Task: estimate the GGA-PBEsol result for CoFe4Mn [P3m1].
Answer: elastic tensor component C33 641.2 GPa, elastic tensor component C44 167.8 GPa, Poisson's ratio νH in the Hill approximation 0.253, polycrystalline longitudinal sound velocity 7.757 km/s, shear sound speed (polycrystalline) 4.462 km/s and ΘD (elastic) 687.1 K

Task: estimate the GGA-PBEsol result for GaHf2N [P6_3/mmc].
Answer: elastic tensor component C33 269.5 GPa, elastic tensor component C44 122.8 GPa, Poisson's ratio νH in the Hill approximation 0.242, polycrystalline longitudinal sound velocity 5.087 km/s, shear sound speed (polycrystalline) 2.970 km/s and ΘD (elastic) 396.5 K